First-principles data

We ran HSE06 hybrid DFT on the (11-20) surface of trigonal Cd<sub>2</sub>SSe (No. 156) (film 6.4 angstroms in thickness) and found that its computed band gap is 2.77 eV.
We ran r2SCAN meta-GGA on orthorhombic SnPb<sub>3</sub>Ge<sub>4</sub> (No. 38) and found that its density of states within about 0.4 eV of the Fermi level is 0.121 states/eV per atom and its highest zone-centre vibration of the computed cell is 211.5 cm⁻¹.
When the (110) surface of tetragonal TaNbRu<sub>2</sub> (No. 123) (film 6.4 angstroms in thickness) is calculated with rVV10, the density of states within about 0.2 eV of the Fermi level is 0.838 states/eV per atom.
When the (100) surface of tetragonal CeAuSb<sub>2</sub> (No. 129) (film 4.4 angstroms in thickness) is calculated with DFT (PBEsol) (remark: doubtful), the density of states within about 0.2 eV of the Fermi level is 1.825 states/eV per atom.
We ran PW91 on the (11-20) surface of Ga2AlP3 (P3m1) (7.7 Å film) (remark: doubtful: it includes the strain energy of another functional's geometry) and found that its surface energy is 0.79 J/m2.
We ran DFT (PBEsol) on CuPt-ordered GaAlAs<sub>2</sub> (No. 160) and found that its computed band gap is 0.81 eV.
We ran DFT (PBE) on substitutional In on the Si site in 2H-SiC (sublattice concentration 1/18) (remark: doubtful: it includes the strain energy of another functional's geometry) and found that its substitution energy is 4.45 eV.
We ran DFT (PBE) on orthorhombic Sc<sub>3</sub>In<sub>2</sub>N<sub>5</sub> (No. 71) (remark: doubtful) and found that its static permittivity is 51.2.